We ran r2SCAN+rVV10 on orthorhombic DyCl3 in Cmcm, #63 and found that its layer-to-layer distance in the crystal is 5.88 Å and its d_min (interlayer, atom to atom) is 3.65 Å.